Simulation summary

Compound & Space group & System & Method & Remark & Result \\
\hline
Cd5Sn3Se8 & R-3m & ε_biax = -1.5% in the (0001) plane & DFT-PBEsol & - & volume 23.4 A^3/atom \\
LaLuCu2O2Te2 & P4mm & at the lattice parameters of LaLuCu2O2Se2 & hybrid DFT (HSE06) & without LO-TO splitting & highest-frequency Γ mode without LO–TO splitting 500 1/cm \\
CrCo5 & P-62m & at the lattice parameters of CrIr5 & DFT (r2SCAN) & doubtful & net spin moment 2.22 Bohr magnetons per atom \\
TiRh2Ga & I4/mmm & - & HISS & - & softest optical mode frequency at q = 0 (negative if unstable) 152.2 1/cm \\